rSCAN predicts that Ca6SiGeO2 (Imm2) (remark: doubtful: it includes the strain energy of another functional's geometry) has a mixing energy relative to Ca3SiO and Ca3GeO in the Imma structure of -0.032 meV atom⁻¹.

PBE+D3(BJ) predicts that Ca12SiGe3O4 (Pmm2) has a mixing energy relative to Ca3SiO and Ca3GeO in the Imma structure of 0.128 meV atom⁻¹.